First-principles data

r²SCAN run on nickel indium tin antimonide (Ni₆In₂SnSb) (P-6m2), (11-20) surface, 8.3 Å thin film finished: surface energy σ = 1.2 J m⁻²
LAK run on Rb4SSe (R-3m), (11-20) surface, 11.0 Å film finished: CBM depth below vacuum = 1.6 eV